Calculated properties

crystal & symmetry & functional & volume per atom [Å^3/atom] \\
\hline
YGaAlN3 & Cm & GGA-PBEsol & 13 \\